Simulation summary

Cd₂KAs₂ [I4/mmm, No. 139] / PBEsol / average volume per atom: 25 Å³/atom